Computed values

WPt3 [Cm] was studied in DFT (r2SCAN), where its bulk modulus K equals 302 GPa.

Within r²SCAN+rVV10, PbGd4Se3 [R-3m] is found to have a bulk modulus K of 71 GPa.